Computed values

## pristine am-InGaZnO4 surface, surface Zn atom (bonded to 4 O; 1.7 Å below the adsorbate-free surface's top heavy atom) beside reacted ZnMe2 (split into CH3Zn (on O) and CH3 (on In)), coverage 0.86 per nm²
PBEsol ΔSCF on r²SCAN+rVV10 geometries results
remark: its lab check passed, but had no case like this; one small patch, and a learned potential made the glass; other products may be lower
Zn 2p3/2 core-level shift with respect to the substrate line: 0.42 eV